Computed values

compound & symmetry & system & functional & remark & result & experimental value \\
\hline
HfZrSn2S8 (hafnium zirconium tin sulfide) & C2/m & - & HSE06@PBE & - & calculated widest gap near the Fermi level 1.183 eV; calculated gap between filled and empty levels 1.183 eV & - \\
MgAg2SiSSe3 & Cm & Hg-on-Ag substitution (Hg_Ag), 1-in-8 replacement & PBEsol & - & calculated widest gap near the Fermi level 0.440 eV; calculated gap between filled and empty levels 0.000 eV & - \\
cubic MgZrF6 & - & Ta-on-Zr substitution (Ta_Zr), 1-in-4 replacement & r²SCAN & doubtful: the run may have ended in a false, metastable or unconverged electronic or spin state & calculated widest gap near the Fermi level 6.813 eV; calculated gap between filled and empty levels 0.000 eV & - \\
Sn4SSe7 & - & Cl substituting for Se (site 7 of 7) in a sheet, 1 in 21 & HSE06 & - & calculated widest gap near the Fermi level 1.496 eV; calculated gap between filled and empty levels 0.000 eV & - \\
Mg3Pb4S7 (magnesium lead sulfide) & R-3m & neutral Mg monovacancy (V_Mg) (site 1 of 2), 42-site supercell & HSE06 & - & calculated widest gap near the Fermi level 0.691 eV; calculated gap between filled and empty levels 0.000 eV & - \\
CdZn5SeTe5 & P3m1 & neutral interstitial O (O_i), 48-site supercell & HSE06 & - & calculated widest gap near the Fermi level 1.903 eV; calculated gap between filled and empty levels 1.903 eV & - \\
chalcopyrite CdSnP2 & I-42d & - & HISS & - & calculated widest gap near the Fermi level 1.582 eV; calculated gap between filled and empty levels 1.582 eV & band gap 1.16 eV (300 K, reflectance spectra) \\
CdZn4O5 & I-4 & P substituting for O (next to 1 Cd and 3 Zn), 1 in 15 & DD-RSH-CAM & - & calculated widest gap near the Fermi level 1.717 eV; calculated gap between filled and empty levels 1.717 eV; net spin moment of the cell 1 μB; largest spin moment on one atom 0.383 μB & - \\